First-principles data

At the GW (G0W0@PBEsol) level, α-aluminum fluoride shows a calculated minimum direct band gap of 12.48 eV. Measurements on AlF3 (R-3c) find a band gap of 11.0 eV (approximate value).